Q: What does HSE06 hybrid DFT give for Sb on Si's site near the interface of SiO2 on Si0.75Ge0.25(001) strained to Si (distance to interface 1 = 1.7 Å, in a-SiO2, O coordination number 4) (remark: one site in one model; includes a wider rearrangement of the stack; this method missed its lab check)?
A: The vertical level above valence band of Si0.75Ge0.25 (charge +1 to 0) is 0.69 eV, the relaxation energy after the vertical transition (charge +1 to 0) is 0.63 eV and the mass-weighted displacement ΔQ between the charge states (+1/0) is 5.2 amu^½ Å.